Simulation summary

compound; space group; case; method; remark; isotropic hyperfine coupling constant of ⁶⁷Zn [MHz]; axial hyperfine parameter b(⁶⁷Zn) (where A∥ = a + 2b) [MHz]
wurtzite zinc oxide; P63mc; Pd_{Zn} defect, charge +1, spin 3/2, about C3v symmetry, nucleus: Zn with 4 O at 1.95 to 2.01 Å, 3.3 Å from the atom with the most spin, mean of 6 alike; DD-PBE0 on HSE06 geometries; the isotropic part lacks core polarization; -1.89; -0.33